WC run on In1 N2 Sc1 (space group No. 166), -1% (0001) biaxial strain finished: calculated band gap = 1.73 eV
GGA-PBEsol run on Co3 Ni1 Zr2 (space group No. 166) finished: mean density of states in a window of roughly ±0.2 eV centred on EF = 1.253 states/eV per atom, spin polarization near EF = -24.08 %, largest atomic spin magnetic moment = 0.416 μB
GGA-PBEsol run on C4 Ir4 Sr1 Y1 (space group No. 22), P = 2 GPa finished: cell length a = 6.397 Å, unit cell dimension b = 9.295 Å, c-axis lattice parameter = 9.378 Å, theoretical density = 11.83 g/cm³, average distance from each atom to its closest neighbor = 2.159 Å, shortest Ir nearest-neighbour distance = 1.970 Å
GGA-PBEsol run on delta-hafnium mononitride, P = 4 GPa finished: mean density of states in a window of roughly ±0.2 eV centred on EF = 0.295 states/eV per atom, average Fermi velocity = 11.15 10⁵ m/s
GGA-PBEsol run on Bi1 Sb1 Tl2 (space group No. 123), +2% strain along the [001] axis, no transverse cell relaxation finished: average distance from each atom to its closest neighbor = 3.349 Å, shortest Tl nearest-neighbour distance = 3.349 Å, longest Tl bond length in the first coordination shell = 3.547 Å
MACE-MPA-0 (machine-learned potential) run on Hf1 La1 Na1 O6 Ti1 (space group No. 216) finished: mean atomic volume = 12.8 Å^3/atom
MS2 run on CdI2 (cadmium(II) iodide), 2D sheet finished: harmonic average of the effective mass of holes over crystal directions = 0.791 mₑ
HSE06@PBE run on Ge1 Si1 (space group No. 8) finished: calculated band gap = 1.04 eV; vs experiment: Si0.5Ge0.5 (alloy, amorphous): optical gap 1.43 eV (film, hydrogenated a-Si,Ge:H, about 50 at.% Ge, magnetron sputtered, Tauc plot)
PBEsol0 run on MgZn5O6 (space group P-3m1), -3% uniaxial strain along [11-20], other dimensions held finished: calculated band gap = 3.56 eV
DFT-LDA run on Ni11Ge2Te4 (space group P4mm), +2% biaxial strain in the (001) plane finished: mean density of states in a window of roughly ±0.4 eV centred on EF = 0.770 states/eV per atom
r2SCAN+D3(BJ) run on ZrTiSe4 (space group P2/m), -0.75% biaxial strain in the (100) plane finished: longest Ti bond length in the first coordination shell = 2.570 Å, lattice strain perpendicular to the (100) planes = 0.402 %
GGA-PBEsol run on SrCaW2O6 (space group P4/mmm) finished: mean atomic volume = 12.3 Å^3/atom
MACE-MPA-0 (machine-learned potential) run on Pt4GeSi3 (space group Pm) (remark: without LO-TO splitting) finished: highest-frequency Γ mode without LO–TO splitting = 364 cm⁻¹
GGA-PBE run on Au1 In2 (space group No. 164) (remark: doubtful: it includes the strain energy of another functional's geometry) finished: E_form = -0.10 eV/atom; vs experiment: Au1 In2 (Fm-3m): formation enthalpy -18 kcal/mol, or -0.26 eV/atom (298.15 K)
r²SCAN run on Fe3 N1 Ni1 (space group No. 221) finished: mean atomic volume = 10.7 Å^3/atom
GGA-PBEsol run on Co4 Nb1 W1 (space group No. 216), +3% strain along the [001] axis, no transverse cell relaxation finished: mean density of states in a window of roughly ±0.2 eV centred on EF = 1.701 states/eV per atom, spin polarization near EF = -11.28 %, ΔE vs. the undeformed cell = 12.64 meV/atom, uniaxial stress σ (positive in tension) = 11.63 GPa